Calculated properties

Zr$_{3}$Ni$_{2}$Cu intermetallic (space group P4/mmm) / SevenNet-0 (machine-learned potential) / G$_{VRH}$ 12.10 GPa / polycrystalline Young's modulus (Hill) 35.06 GPa / single-crystal elastic constant C11 117.8 GPa / single-crystal elastic constant C12 108.4 GPa / single-crystal elastic constant C13 117.9 GPa / single-crystal elastic constant C33 145.9 GPa
rubidium potassium mercury phosphide (Rb$_{2}$K$_{2}$HgP$_{2}$) (space group R$\bar{3}$m) / PET-OMat-S (machine-learned potential) / G$_{VRH}$ 7.22 GPa / polycrystalline Young's modulus (Hill) 18.63 GPa / single-crystal elastic constant C11 25.28 GPa / single-crystal elastic constant C12 10.05 GPa / single-crystal elastic constant C13 6.55 GPa / single-crystal elastic constant C33 36.44 GPa
CoAl2 (space group Fm-3m) / PET-OMat-S (machine-learned potential) / G$_{VRH}$ 44.35 GPa / polycrystalline Young's modulus (Hill) 118.2 GPa / single-crystal elastic constant C11 175.2 GPa / single-crystal elastic constant C12 88.23 GPa / single-crystal elastic constant C44 44.96 GPa / Hill-averaged Poisson ratio 0.332
Sr2MgH6 (space group P-3m1) / r²SCAN / G$_{VRH}$ 39.53 GPa / polycrystalline Young's modulus (Hill) 92.71 GPa / single-crystal elastic constant C11 100.9 GPa / single-crystal elastic constant C12 15.12 GPa / single-crystal elastic constant C13 24.73 GPa
magnesium cadmium sulfide (MgCd$_{3}$S$_{4}$) (space group R$\bar{3}$m) / SevenNet-l3i5 (machine-learned potential) / G$_{VRH}$ 30.35 GPa / polycrystalline Young's modulus (Hill) 79.88 GPa / single-crystal elastic constant C11 114.7 GPa / single-crystal elastic constant C12 50.88 GPa / single-crystal elastic constant C13 50.50 GPa / single-crystal elastic constant C33 117.7 GPa
Rh$_{3}$AgCu$_{2}$Al$_{2}$ intermetallic (space group Pmmm) / MACE-MPA-0 (machine-learned potential) / G$_{VRH}$ 67.27 GPa / polycrystalline Young's modulus (Hill) 178.0 GPa / Hill-averaged Poisson ratio 0.323 / longitudinal sound velocity v$_{l}$ (polycrystalline) 5.349 km/s / S-wave velocity of the polycrystalline material 2.735 km/s / θ$_{D}$^el 380.4 K
Fe$_{7}$Pb intermetallic (space group I4/mmm) / PET-OMat-S (machine-learned potential) / G$_{VRH}$ 54.49 GPa / polycrystalline Young's modulus (Hill) 142.0 GPa / single-crystal elastic constant C11 199.1 GPa / single-crystal elastic constant C12 56.95 GPa / single-crystal elastic constant C13 104.4 GPa / single-crystal elastic constant C33 152.1 GPa
RhPS (space group Pmn2$_{1}$) / PET-MAD-S 1.6 (machine-learned potential) / G$_{VRH}$ 85.79 GPa / polycrystalline Young's modulus (Hill) 217.4 GPa / Hill-averaged Poisson ratio 0.267 / longitudinal sound velocity v$_{l}$ (polycrystalline) 6.773 km/s / S-wave velocity of the polycrystalline material 3.817 km/s / θ$_{D}$^el 506.0 K